Computed values

We ran PET-OMAD-S (machine-learned potential) on Sn2C7Si (Cm) (remark: without LO-TO splitting) and found that its highest zone-center phonon is 1053 cm-1.
When TaCr2Co5 (Cmmm) is calculated with SevenNet-0 (machine-learned potential) (remark: without LO-TO splitting), the highest zone-center phonon is 239 cm-1.
When Hf2ScN (P63/mmc) is calculated with PBEsol (remark: without LO-TO splitting), the highest zone-center phonon is 496 cm-1.
We ran r2SCAN on Sc4As3P (Pm-3m) (remark: without LO-TO splitting) and found that its highest zone-center phonon is 264 cm-1.
When RbGaBiH (P3m1) is calculated with optB88-vdW (remark: without LO-TO splitting), the highest zone-center phonon is 1450 cm-1.
We ran MACE-MPA-0+D3(BJ) (machine-learned potential) on AsCl3 (R-3) (at 6 gigapascals) (remark: without LO-TO splitting) and found that its highest zone-center phonon is 342 cm-1.
We ran PBEsol on Ca2LaPt2PdCd3 (Amm2) (remark: without LO-TO splitting) and found that its highest zone-center phonon is 189 cm-1.
We ran LDA on TiIrGa (P63/mmc) (remark: without LO-TO splitting) and found that its highest zone-center phonon is 324 cm-1.
We ran PBEsol on LiLa2CuO2S2 (P-4m2) (remark: without LO-TO splitting) and found that its highest zone-center phonon is 483 cm-1.
We ran SevenNet-l3i5+D3(BJ) (machine-learned potential) on C6H3F3 (C2/c) (at 4.5 gigapascals) (remark: doubtful: it relaxed to a cell whose proportions differ from the given one's by over 8%; without LO-TO splitting) and found that its highest zone-center phonon is 3286 cm-1.
When Ba2Au6In (Fm-3m) is calculated with PET-MAD-S 1.6 (machine-learned potential) (remark: without LO-TO splitting), the highest zone-center phonon is 146 cm-1.
When La3Cu2Sn4 (C2/m) is calculated with PBEsol (remark: without LO-TO splitting), the highest zone-center phonon is 234 cm-1.
We ran MACE-MPA-0 (machine-learned potential) on Sr2AuSbO6 (C2/m) (remark: without LO-TO splitting) and found that its highest zone-center phonon is 657 cm-1.
We ran PET-MAD-S 1.6 (machine-learned potential) on HgPb4SSe4 (I4/m) (remark: without LO-TO splitting) and found that its highest zone-center phonon is 183 cm-1.
We ran PBEsol on AuSnBi (P-43m) (remark: without LO-TO splitting) and found that its highest zone-center phonon is 144 cm-1.
We ran PET-OMat-S (machine-learned potential) on In3Al3N4As2 (P3m1) (remark: without LO-TO splitting) and found that its highest zone-center phonon is 750 cm-1.
We ran HSE06 on Fe2AgAl3 (P4/mmm) (remark: without LO-TO splitting) and found that its highest zone-center phonon is 367 cm-1.
When Pb3HgSSe3 (Cm) is calculated with LDA (remark: without LO-TO splitting), the highest zone-center phonon is 228 cm-1.
We ran rVV10 on α-KrF2 (I4/mmm) (at 2 GPa) (remark: without LO-TO splitting) and found that its highest zone-center phonon is 471 cm-1.
When RuAu3Al4 (P4/mmm) is calculated with HSE06 (remark: without LO-TO splitting), the highest zone-center phonon is 296 cm-1.
We ran HSE12s on FeNiAl2 (P4/mmm) (remark: doubtful: differences from other cells or methods may come from unequal k-meshes, smearings or other settings; without LO-TO splitting) and found that its highest zone-center phonon is 406 cm-1.
We ran HSE06 on Ti5Pt4Au (P4/mmm) (remark: without LO-TO splitting) and found that its highest zone-center phonon is 297 cm-1.
We ran PET-OMAD-S (machine-learned potential) on TaRu5Al4 (P4/mmm) (remark: without LO-TO splitting) and found that its highest zone-center phonon is 362 cm-1.
When Ba2Al3FeO8 (P3) is calculated with PBEsol (remark: without LO-TO splitting), the highest zone-center phonon is 945 cm-1.